DFT results

DFT (PBE) predicts that the (11-20) InGaNSb surface (P3m1) (5.8 Å film) has an E_vac − E_F of 4.51 eV.

optB88-vdW gives the (0 1 0) PtNiCu2 surface (C2/m) (5.3 Å film) (remark: doubtful) an E_vac − E_F of 4.91 eV.